Within B3LYP-D4/C-PCM, transition state 2 of the aqueous-phase YF2(H2O)-OY(OH)2(H2O) + HF reaction (Y–O scission, cluster model of Y2O3) (3 further explicit waters, etchant at 1 mol/L, a path on which the metal first binds the new group; at this point: 2 H transfers) is found to have an yttrium–oxygen separation along the bond to the leaving group of 2.535 Å and an imag. freq. (abs. value) of 867 cm^-1.

gaseous Y(OMe) (name: methoxoyttrium) was studied in ωB97X-D3(BJ), where its Y–O interatomic distance equals 1.944 Å.

gaseous Y(OMe)2⁻ (singlet, anion of: dimethoxoyttrium) was studied in ωB97X-D3(BJ), where its r(Y-O) (center to ligand) equals 2.040 Å and its O–Y–O angle equals 119 degrees.